Computed values

crystal & system & functional & remark & enthalpy change from the free reactants at 298 K [kJ/mol] \\
\hline
the product complex of the gas-phase ligand exchange MoOF4 + SiH(CH3)3 → MoH(O)F3 + SiF(CH3)3 & singlet & r²SCAN-D4//ωB97X-D3(BJ) & not checked against measurements & -65.1 \\
reactant complex of the gas-phase reaction HfI4 + Si(OH)3(Si(OH)3) → Hf(Si(OH)3)I3 + SiI(OH)3 & singlet; second reactant: a molecular model of an oxygen vacancy, which is an Si-Si bond; surface modeled: silica & r²SCAN-D4//ωB97X-D3(BJ) & not checked against measurements & -111.6 \\
intermediate formed when WCl$_{6}$ undergoes gas-phase ligand exchange with BH$_{3}$ to yield WHCl$_{5}$ and BH$_{2}$Cl & total spin 0, having both the existing and the new bonds & PW6B95-D3(BJ)//ωB97X-D3(BJ) & not checked against measurements & -54.7 \\
the reactant complex of the gas-phase oxidative addition Ir(Me-amd)(CO) + NH3 → IrH(Me-amd)(NH2)(CO) & singlet; Me-amd: N,N'-dimethylacetamidinate & PW6B95-D3(BJ)//ωB97X-D3(BJ) & not checked against measurements & -157.6 \\
the reactant complex of the gas-phase reaction MoH2Cp2 + HOSiH2OSiH2OH → MoH(OSiH2OSiH2OH)Cp2 + H2 & singlet; path: proton relay through the neighboring OH; second reactant: a molecular model of a pair of neighbouring silanols; surface modeled: silica & PW6B95-D3(BJ)//ωB97X-D3(BJ) & not checked against measurements & -59.1 \\
reactant complex of the gas-phase abstraction Ti(N(CH3)2)3Cp + H → Ti(CH3NCH2)(N(CH3)2)2Cp + H2 & total electron spin 1/2 & PW6B95-D3(BJ)//ωB97X-D3(BJ) & not checked against measurements & -0.9 \\
an intermediate of the gas-phase ligand exchange AlH(CH3)2 + BH3 → AlH2(CH3) + BH2CH3 & singlet, with both the old and the new bonds & r²SCAN-D4//ωB97X-D3(BJ) & not checked against measurements & -148.7 \\
intermediate formed when ZrCl$_{4}$ undergoes gas-phase ligand exchange with Al(C$_{2}$H$_{5}$)$_{3}$ to yield Zr(C$_{2}$H$_{5}$)Cl$_{3}$ and Al(C$_{2}$H$_{5}$)$_{2}$Cl & total spin 0, having both the existing and the new bonds & PW6B95-D3(BJ)//ωB97X-D3(BJ) & not checked against measurements & -98.2 \\